Calculated properties

NbSi2 in P6222, C40 structure, in tension along [2-1-10], other stresses relaxed
functional: RPBE
Cauchy stress at 15% tensile strain: 25.9 GPa
Cauchy stress at 17.5% tensile strain: 26.6 GPa
Cauchy stress at 20% tensile strain: 26.5 GPa
Cauchy stress at 22.5% tensile strain: 25.6 GPa

InP in F-43m, No. 216, ordered alloy with germanium at a site fraction x = 1/8 on the indium sublattice, charge-neutral In7GeP8 cell with F-43m symmetry, under [111] uniaxial tensile stress, remaining stresses zero
functional: DFT (PBEsol)
Cauchy stress at 15% tensile strain: 11.1 GPa
Cauchy stress at 17.5% tensile strain: 11.7 GPa
Cauchy stress at 18.5% tensile strain: 11.8 GPa
Cauchy stress at 20% tensile strain: 11.6 GPa
Cauchy stress at 22.5% tensile strain: 10.4 GPa